Simulation summary

r2SCAN+rVV10 run on tetragonal WSbOF9 in P4/n finished: magnetic moment = 0.00 μB/atom
r2SCAN run on monoclinic Ta3W2B5 in C2/c finished: magnetic moment = 0.00 μB/atom
r2SCAN run on Re8OsPt in P-3m1 finished: magnetic moment = 0.00 μB/atom
r2SCAN run on YAg3S3 in R-3 finished: magnetic moment = 0.00 μB/atom
r2SCAN+rVV10 run on monoclinic RuInGa2 in P21/c finished: magnetic moment = 0.00 μB/atom
r2SCAN+rVV10 run on rhombohedral Sc5W3IrHg in R3m finished: magnetic moment = 0.00 μB/atom
r2SCAN run on trigonal CsAu2In3 in P-3m1 finished: magnetic moment = 0.00 μB/atom
r2SCAN+U run on infinite-layer SrFeO2 in P4/mmm finished: magnetic moment = 0.00 μB/atom
r2SCAN run on tetragonal LaMo2Si2C in P4/mmm finished: magnetic moment = 0.00 μB/atom
HSE06 run on Cd4ZnO5 in R3m finished: magnetic moment = 0.00 μB/atom
r2SCAN+rVV10 run on rhombohedral K3Nd4InTe8 in R-3m (remark: 4f moments left out) finished: magnetic moment = 0.00 μB/atom
r2SCAN run on cubic LiAu7 in Fm-3m finished: magnetic moment = 0.00 μB/atom